Computed values

Task: estimate the vdW-DF-C09 result for an isolated sheet of Bi2GeTe4 (space group R3m) (1 layer) (remark: doubtful).
Answer: electron affinity 4.3 eV